{"formula": "tungsten aluminum oxide WAlO₄", "sg": "P2₁/c, No. 14", "xc": "HSEsol", "remark": "doubtful: a missing or small moment may come from starting with too little spin, or none", "theoretical band gap [eV]": 0.00}
{"formula": "Co-Ti-Al compound Co₂TiAl", "sg": "P4/mmm, No. 123", "expt.": "Co2TiAl (L2_1, Fm-3m): saturation moment per atom 0.177 μB", "xc": "r2SCAN", "magnetic moment [μB/atom]": 0.25}
{"formula": "Zr2TiSSe5", "sg": "Cm", "case": "at 1 GPa", "xc": "rVV10", "volume [Å³/atom]": 23.8}
{"formula": "TiNb3S8", "sg": "R3m", "xc": "HSE06+D3(BJ)", "density of states within about 0.4 eV of the Fermi level [states/eV per atom]": 0.191, "spin polarisation near the Fermi level [%]": 69.29, "largest spin moment on one atom [μB]": 0.513}